Simulation summary

GGA-PBEsol gives Se substituting for O (site 8 of 8) in MgZn3W4O16 (P2) (1 in 32) an energy of substitution of 4.54 eV. SevenNet-0+D3(BJ) (machine-learned potential) gives erbium replacing strontium in cubic SrTiO₃ (Pm3̄m, no. 221) (site fraction 1/8) (remark: doubtful: the cell's symmetry or starting geometry may have kept it from a lower structure) an energy of substitution of -0.04 eV.